Calculated properties

| Formula | Symmetry | System | Functional | Result |
|---|---|---|---|---|
| BGaP<sub>2</sub> | P-4m2 | 20 GPa | PBEsol | volume 13.6 Å³/atom |
| O<sub>8</sub>Ti<sub>3</sub>Zr | C222 | - | rev-vdW-DF2 | mean electron mass 0.66 m_e |